First-principles data

ErRh2Si2 (I4/mmm, no. 139) was studied in r2SCAN, where its plasma energy equals 4.4 eV, its root mean square Fermi speed equals 0.52 ×10⁶ m/s, its coupling weighted logarithmic mean phonon energy equals 22 meV, its coupling weighted root mean square phonon energy equals 30 meV, its lambda times mean square phonon energy equals 310 meV² and its phonon energy below which half of lambda lies equals 20 meV. Within r2SCAN, NdRh3C (Pm-3m) is found to have a plasma energy of 2.6 eV, a root mean square Fermi speed of 0.54 ×10⁶ m/s, a states of both spins at Fermi level of 0.13 per eV per atom, an electron phonon coupling lambda of 0.22, a transport electron phonon coupling of 0.16 and a phonon energy below which half of the transport coupling lies of 16 meV. Within r2SCAN, Li2Nd2Si3 (Cmcm, no. 63) is found to have a plasma energy of 1.8 eV, a root mean square Fermi speed of 0.44 ×10⁶ m/s, a coupling weighted logarithmic mean phonon energy of 19 meV, a coupling weighted root mean square phonon energy of 26 meV, a lambda times mean square phonon energy of 110 meV² and a phonon energy below which half of lambda lies of 23 meV. SrPtGe (P2_13, no. 198) was studied in PBEsol + SOC, where its plasma energy equals 2.6 eV, its root mean square Fermi speed equals 0.56 ×10⁶ m/s, its states of both spins at Fermi level equals 0.19 per eV per atom, its electron phonon coupling lambda equals 0.20, its transport electron phonon coupling equals 0.19 and its phonon energy below which half of the transport coupling lies equals 11 meV. TiBe (Pm-3m) was studied in r2SCAN, where its plasma energy equals 2.5 eV, its root mean square Fermi speed equals 0.35 ×10⁶ m/s, its states of both spins at Fermi level equals 0.24 per eV per atom, its electron phonon coupling lambda equals 0.11, its transport electron phonon coupling equals 0.14 and its phonon energy below which half of the transport coupling lies equals 22 meV. Within r2SCAN, Sc3ZnO (Cmcm, no. 63) is found to have a plasma energy (a) of 3.6 eV, a plasma energy (b) of 0.99 eV and a plasma energy (c) of 1.9 eV. Within r2SCAN, A15 Zr3Au (Pm-3n) is found to have a plasma energy of 3.7 eV, a root mean square Fermi speed of 0.34 ×10⁶ m/s, a states of both spins at Fermi level of 0.96 per eV per atom, an electron phonon coupling lambda of 0.65, a transport electron phonon coupling of 0.65 and a phonon energy below which half of the transport coupling lies of 14 meV. TiW7 (P4/mmm, no. 123) was studied in r2SCAN, where its plasma energy (a) equals 6.0 eV and its plasma energy (c) equals 6.2 eV.